When cubic CaO4S in P-43m is calculated with DFT-r2SCAN, the net magnetization is 0.0 μB/atom.

We ran DFT-r2SCAN on G-phase Co16Nb6Si7 and found that its net magnetization is 0.0 μB/atom.

We ran r2SCAN+rVV10 on tetragonal AsCsMn2S in P4/mmm and found that its atomic volume is 25 Å^3/atom.

We ran DFT-r2SCAN on monoclinic Ag6Ni5O8 in P2/m and found that its mass density is 7.78 g/cc, its decomposition energy (negative if stable) is 16 meV per atom, its atomization energy per atom is 4.06 eV per atom and its density of states at the Fermi level is 0.20 per eV per atom.

When rhombohedral CdGa4Sb4Se in R3m is calculated with r2SCAN+rVV10, the atomic volume is 28 Å^3/atom.

We ran r2SCAN+rVV10 on Fe2CoOs in Fm-3m and found that its net magnetization is 2.2 μB/atom.

We ran r2SCAN+U on tetragonal CrNbO6Ti in P42nm and found that its atomic volume is 11 Å^3/atom.

We ran DFT-r2SCAN on CrCuGa in P63/mmc and found that its net magnetization is 0.0 μB/atom.

We ran DFT-r2SCAN on LiCuHgBr4 in I-4 and found that its atomic volume is 28 Å^3/atom.

We ran GW (G0W0@r2SCAN) on cubic CsF3In in Fm-3m and found that its calculated band gap is 5.7 eV.

When monoclinic ClH3Mg2O3 in Pm is calculated with DFT-HSE06, the calculated band gap is 5.5 eV.

We ran DFT-r2SCAN on tetragonal Al5Ni2Zr in I4/mmm and found that its G is 95 GPa and its tensile modulus is 230 GPa.

We ran HSEsol on Li5Ba2Sb3 in R3m and found that its net magnetization is 0.0 μB/atom.

We ran r2SCAN+rVV10 on monoclinic B3K2MgP5 in P21 and found that its calculated smallest direct band-gap energy E_g,dir is 2.17 eV.

We ran DFT-r2SCAN on Hf2PdSb3 in P-4m2 and found that its K_0 is 110 GPa.

We ran DFT-PBE on cubic CsLiPb2 in Fd-3m and found that its atomic volume is 41 Å^3/atom.